Simulation summary

We ran PBEsol on In4PAs3 (Pmm2) (+1.2% biaxial strain in the (001) plane) and found that its longest distance from As to its first shell of neighbours is 2.653 Å and its strain normal to the (001) plane is -1.440 %. When AlInPAs (#25) (+0.75% equibiaxial strain in (001)) is calculated with PBEsol, the longest distance from As to its first shell of neighbours is 2.605 Å and the strain normal to the (001) plane is -0.834 %. When NbTaAsP (#44) is calculated with PBE, the longest distance from As to its first shell of neighbours is 2.624 Å. We ran PBE on LiMnAsO4 (Pnma) (-0.5% uniaxial strain along [001]) (remark: not the ground state) and found that its longest distance from As to its first shell of neighbours is 1.732 Å and its mean transverse strain is 0.111 %.